Calculated properties

formula; case; theory; lowest Wiberg bond order from Te to the ligand's carboxyl O; highest Wiberg bond order from Te to the ligand's carboxyl O; Wiberg bond order from Te to oxo; lowest Wiberg bond order from Te to hydroxide; highest Wiberg bond order from Te to hydroxide
[TeO(C2O4)(OH)3]− in water; "distorted octahedral, singlet, ligand bound by 2 carboxyl O; ligand, in any protonation state: oxalate"; ωB97M-V/SMD//B3LYP-D4 with no outer waters; 0.39; 0.41; 0.99; 0.60; 0.62